Calculations on the (10-11) surface of trigonal BaV2F6 [P-31m, no. 162] (film thickness 14.3 Å) with r²SCAN (remark: not the ground state) yield a maximum spin magnetic moment on a single atom of 2.433 μ_B.
With r2SCAN+D3(BJ), we obtain for tetragonal Ga5PAs4 [I-4m2, no. 119] a conduction-band effective mass of 0.07 m_0.
With r²SCAN, we obtain for Pb substituting for Ga in Ta4GaP [P4/mcc] (1 in 4) an electronic density of states near the Fermi level (within about 0.4 eV) of 0.495 states/eV per atom.
With PET-OMAD-S (machine-learned potential), we obtain for Sb incorporated on the Sn sublattice (Sb_Sn) (site 1 of 4) in monoclinic Sn2Si3 [Cm, no. 8] (site fraction 1/12) a substitutional energy of 0.5 eV.
With r2SCAN+SOC, we obtain for Ag incorporated on the Al sublattice (Ag_Al) in purple gold (AuAl2) (site fraction 1/32) (remark: doubtful) a substitutional energy of 1.3 eV.
Calculations on Pb incorporated on the Al sublattice (Pb_Al) in cubic WAl12 [Im-3, no. 204] (site fraction 1/24) with r2SCAN+SOC (remark: doubtful) yield a substitutional energy of 1.4 eV.
With r2SCAN+D3(BJ)-ATM, we obtain for the (110) surface of orthorhombic Ag9Cu [Pmmm, no. 47] (film thickness 9.3 Å) a theoretical bandgap energy of 0.0 eV.
With SCAN+rVV10, we obtain for a neutral P vacancy in Cs2MgCdP2 [P-4m2] (24-atom cell) (remark: doubtful) a net spin magnetisation per cell of 0.398 μ_B and a maximum spin magnetic moment on a single atom of 0.039 μ_B.
With r2SCAN+rVV10, we obtain for a 2D slab of monoclinic Ge3S2I2 [C2/m, no. 12] (1L) a mean NN distance of 2.577 Å, a thickness between the outermost atoms of 5.558 Å, a cell parameter a of 4.001 Å and a cell parameter along the b axis of 12.40 Å.
Calculations on triclinic AgCu3In [P-1, no. 2] with r²SCAN yield an electronic density of states near the Fermi level (within about 0.2 eV) of 0.268 states/eV per atom.
With PET-OMAD-S (machine-learned potential), we obtain for rhombohedral Nb3PdS6 [R-3, no. 148] an average volume per atom of 18 Å³/atom.
Calculations on Co incorporated on the Mo sublattice (Co_Mo) in A15 Mo3Si [Pm-3n, no. 223] (site fraction 1/24) with HSE yield an electronic density of states near the Fermi level (within about 0.4 eV) of 0.381 states/eV per atom, a spin polarization near the Fermi level of 0.37 %, a net spin magnetisation per cell of 2.534 μ_B and a maximum spin magnetic moment on a single atom of 2.152 μ_B.
Calculations on trigonal Ta2Mo [P-3m1, no. 164] with GGA-PBEsol yield an electronic density of states near the Fermi level (within about 0.4 eV) of 0.961 states/eV per atom.
Calculations on Cl incorporated on the Te sublattice (Cl_Te) in a sheet of ZrTe (site fraction 1/18) with LDA (remark: doubtful: it includes the strain energy of another functional's geometry) yield a substitutional energy of -0.1 eV.
Calculations on a neutral Ta monovacancy (V_Ta) (site 2 of 3) in orthorhombic Ta3Mo [Pmma, no. 51] (32-atom supercell) with r²SCAN yield a maximum change in position of a host atom of 0.154 Å.
With M06, we obtain for Se incorporated on the O sublattice (Se_O) (14-fold site) in orthorhombic La3SiN3O2 [Fmm2, no. 42] (site fraction 1/8) a theoretical largest eigenvalue gap in the neighborhood of the Fermi level of 3.621 eV and a theoretical energy separation between the highest filled and lowest empty states of 3.621 eV.
With LDA (VWN), we obtain for the (11-20) surface of hexagonal La2AuZnSi2 [P-6m2, no. 187] (film thickness 10.6 Å) an electronic density of states near the Fermi level (within about 0.2 eV) of 0.725 states/eV per atom.
With LDA, we obtain for the (110) surface of tetragonal Al2PSb [I-42d, no. 122] (film thickness 4.1 Å) (remark: doubtful: it includes the strain energy of another functional's geometry) a surface energy γ of 0.7 J/m².
Calculations on Au substituting for Pt (next to 8 Pt and 4 W) in WPt6Ni [P4/mmm] (1 in 24) with vdW-DF yield an electronic density of states near the Fermi level (within about 0.4 eV) of 1.087 states/eV per atom, a spin polarization near the Fermi level of -20.29 %, a net spin magnetisation per cell of 3.133 μ_B and a maximum spin magnetic moment on a single atom of 0.529 μ_B.
With HSE, we obtain for a neutral B monovacancy (V_B) in tetragonal Ru4Al3B2 [P4/mmm, no. 123] (vs. pure elements, 36 atoms/cell) (remark: doubtful: it includes the strain energy of another functional's geometry) a defect formation enthalpy ΔHf of 2.1 eV.
Calculations on a neutral Pd monovacancy (V_Pd) in rhombohedral Sr2Pd3Ge [R-3m, no. 166] (vs. pure elements, 24 atoms/cell) with GGA-PBEsol yield a defect formation enthalpy ΔHf of 1.7 eV.
With r²SCAN, we obtain for In incorporated on the Ge sublattice (In_Ge) (site 2 of 2) in orthorhombic MnFe2Ge3 [Cmmm, no. 65] (site fraction 1/18) a substitutional energy of 0.4 eV.
Calculations on a neutral Rb monovacancy (V_Rb) in monoclinic RbCuCl3 [C2/c, no. 15] (40-atom supercell) with r²SCAN (remark: doubtful: the moment doesn't fit the electron count, so bands are partly filled on this k-mesh) yield a net spin magnetisation per cell of 7.653 μ_B and a maximum spin magnetic moment on a single atom of 0.664 μ_B.
Calculations on C substituting for N (next to 4 Al) in Ga2Al3N4P [I-4m2] (1 in 20) with r²SCAN yield a cell parameter a of 3.264 Å, a cell length c of 23.03 Å, a mean dopant–neighbour distance over the 4 closest atoms of 1.925 Å and a relative variation of the volume per atom of 0.473 %.